Computed values

β-InSe, P = 1 GPa | PBE+D3(BJ) | volume 28.3 A^3/atom